Computed values

Within DFT-r2SCAN, ErAsTe (space group Pnma) (at 300 K) is found to have a κ_L ∥ a (within one 100 nm grain) of 2.8 W/(m K), a κ_L ∥ b (within one 100 nm grain) of 4.3 W/(m K) and a κ_L along c in a single 100 nm grain of 2.1 W/(m K).
Within DFT-r2SCAN, Ag2BiO3 (space group Pnn2) is found to have an electron Fröhlich coupling constant of 2.22, an electron polaron binding energy E_p of 86 meV, an electron-polaron mass m_pol of 3.5 m_0, a valence-band Fröhlich constant of 1.62, a polaronic binding energy of a hole of 62 meV and a polaron mass for holes of 1.7 m_0.
Within r2SCAN + SOC, holes in KCaP3O9 (space group P-6c2) is found to have a peak τ-scaled power factor σS²/τ at 300 K of 11 ×10¹⁰ W/(m K² s), a peak τ-scaled power factor σS²/τ at 600 K of 14 ×10¹⁰ W/(m K² s) and a peak τ-scaled power factor σS²/τ at 900 K of 14 ×10¹⁰ W/(m K² s).
Within DFT-r2SCAN, Bi2IO4Sm (space group P4/mmm) (for T = 300 K) is found to have a Λ_median of heat-carrying phonons of 19 nm, a median heat-carrier speed of 1.9 km s⁻¹ and a median phonon lifetime (heat-carrying modes) of 12 ps.